Calculated properties

We ran optB88-vdW on CaCu5-type LaNi₅ and found that its formation energy from the elements is -0.3 eV atom⁻¹. When LaNi5 (P6/mmm) is measured, the formation enthalpy is -158.9 kJ/mol (CaCu5 type).